Calculated properties

HSE06 ΔSCF on r2SCAN+rVV10 geometries predicts that an N atom (in C6H18N3Ti; bonded to 2 C and Ti, and to Zr of the surface; one of 2 alike) of the adsorbed product of the step O-H* + Ti(NMe2)4 → O-Ti(NMe2)3* + HNMe2 on monoclinic ZrO2(-111) hydroxylated to 4.5 bridged OH groups/nm² (0.75 nm⁻² coverage) (remark: its lab check passed, but had no case like this; the product may have lower forms) has a N 1s core ionization energy (relative to the vacuum level of the surface with no adsorbate, calibrated using one experimental peak) of 402.64 eV.
PBEsol ΔSCF on r2SCAN+rVV10 geometries gives an N atom (bonded to 2 C and Ti, and to Ge of the surface; one of 2 alike) of intact adsorbed Ti(NMe2)4 on pristine p(2×2)-reconstructed Ge(100) with buckled dimers (0.78 nm⁻² coverage) (remark: its lab check passed, but had no case like this) a N 1s core ionization energy (relative to the vacuum level of the surface with no adsorbate, calibrated using one experimental peak) of 403.71 eV.
RPBE ΔSCF on r2SCAN+rVV10 geometries predicts that an N atom (bonded to C and Ta) of intact adsorbed Ta(NtBu)(NEt2)3 on bare NiSi(010), in the setting Pnma, whose b is the shortest axis (coverage 0.44 per nm²) (remark: its lab check passed, but had no case like this; the thin slab distorts; the surface is metastable, as it has a lower form; a charge-transfer final state, so the main line may lie higher) has a N 1s core-level binding energy (CLBE, Fermi-level reference, aligned to one measured peak) of 397.22 eV.
PBEsol ΔSCF on r2SCAN geometries predicts that an N atom (bonded to 6 Ti at 2.10 to 2.17 Å; 3.0 Å from the defect's centre; 2.1 Å into the electrode from the electrode's outer plane) at O on N's site (4.3 Å into the electrode from the electrode's outer plane) in a stack of amorphous Al2O3 between TiN(001) electrodes with 5.2 more O per nm² (remark: atoms' shifts narrowly missed their lab check; one small model of the interface; the stack has a lower, rebuilt form) has a N 1s XPS peak position in binding energy (EF = 0, calibrated to one measured peak) of 397.40 eV, a N 1s XPS peak shift on the binding-energy scale, measured from the mean position inside the defect-free electrode of -0.10 eV, an initial-state (IS) core-level shift ΔEIS of N 1s, with the mean binding energy inside the electrode of the defect-free system taken as zero of -0.08 eV and a final-state contribution to the N 1s core-level shift relative to the mean line inside the electrode without the defect of -0.02 eV.
PBEsol ΔSCF on r2SCAN+rVV10 geometries gives an N atom (in H3N2; bonded to H and N, and to Ti of the surface; accepting an H bond from O) of the adsorbed product of the step OH* + N2H4 → NHNH2* + H2O on hydroxylated (001) surface of anatase TiO2 with 4.7 terminal OH groups per nm² (0.78 nm⁻² coverage) (remark: the real surface's full reconstruction is left out; the product may have lower forms) a N 1s core ionization energy (relative to the vacuum level of the surface with no adsorbate, calibrated using one experimental peak) of 404.81 eV.
HSE06 ΔSCF on r2SCAN+rVV10 geometries gives an N atom (bonded to 2 C and Zr) of intact adsorbed Zr(NMe2)4 on pristine (0001) facet of β-phase Si3N4 (0.67 nm⁻² coverage) (remark: its lab check passed, but had no case like this; the surface is metastable, as it has a lower form; partly dissociated, with a bond stretched by over 18%) a N 1s core ionization energy (relative to the vacuum level of the surface with no adsorbate, calibrated using one experimental peak) of 403.40 eV and a XPS chemical shift of N 1s from the substrate component of 0.75 eV.
r2SCAN ΔSCF on r2SCAN+rVV10 geometries gives a surface N atom (bonded to H and 2 Hf, and to Cl of the adsorbate; level with the adsorbate-free surface's top heavy atom) beside reacted Cl2 (split into Cl (on Hf) and Cl (on N)) on monoclinic HfO2(001) after amination, with bridge-bonded NH2 at 3.8 nm⁻² and bridge-bonded OH at 3.8 nm⁻² (0.95 nm⁻² coverage) (remark: its lab check passed, but had no case like this; the surface is metastable, as it has a lower form; other products may be lower) a N 1s core ionization energy (relative to the vacuum level of the surface with no adsorbate, calibrated using one experimental peak) of 403.15 eV.
r2SCAN ΔSCF on r2SCAN+rVV10 geometries predicts that a surface N atom (bonded to 2 H, and to O of the adsorbate; donating an H bond to N; 1.8 Å above the adsorbate-free surface's top heavy atom) beside reacted O3 (split into H2NO (with NH2 from the slab, with no bond to the surface) and O2 (on Ga)) on GaN(10-10), with one NH2 on each top Ga and one H on each top N (coverage 1.01 per nm²) (remark: its lab check passed, but had no case like this; other products may be lower; less sure, as electrons probably drifted into a level that the hole pulls down) has a N 1s core ionization energy (relative to the vacuum level of the surface with no adsorbate, calibrated using one experimental peak) of 404.81 eV, a XPS chemical shift of N 1s from the substrate component of 3.74 eV and a final-state contribution to the N 1s core-level shift relative to the substrate peak of 1.43 eV.